Calculated properties

Q: What does PBEsol at r²SCAN's lattice give for a lanthanum-for-hafnium substitution complexed with a phosphorus-for-silicon substitution (La_Hf–P_Si) in zircon-type HfSiO4 (q = -2, point group C1)?
A: The average distance between the defect P atom and 3 neighboring O atoms is 1.578 Å.